Computed values

[DFT-PBEsol] monoclinic Al2InB2As5 in Cm, #8: average volume per atom = 19.6 Å³ per atom
[DFT-PBEsol] cubic Zr-Ti-Ag-In compound Zr3TiAg4In4 in P-43m, #215: shear sound speed (polycrystalline) = 2.242 km/s, θD from the mean sound velocity = 268.7 K
[DFT-HSE06] Au2AgAl in Cmmm, on the lattice of Au2AgZn: DOS within ~0.2 eV of EF = 0.285 states/eV per atom, Fermi-surface average of vF = 10.24 10⁵ m/s
[DFT-HSE06] monoclinic rubidium lithium magnesium oxide (RbLiMgO2) in C2/m, #12: calculated Eg^dir = 4.987 eV